First-principles data

## hydroxylated monoclinic HfO2(-111), with 2.3 terminal OH and 2.3 bridging OH per nm², surface O atom (bonded to 3 Hf, and to Ti of the adsorbate; 1.2 Å below the adsorbate-free surface's top heavy atom) beside the adsorbed product of the step O-H* + TiCl4 → O-TiCl3* + HCl, coverage 0.76 per nm²
r2SCAN+rVV10 results
remark: the product may have lower forms
shortest O–Hf bond length: 2.26 Å
maximum bond distance r_max(O–Hf): 2.28 Å
surface–adsorbate O–Ti bond length: 2.03 Å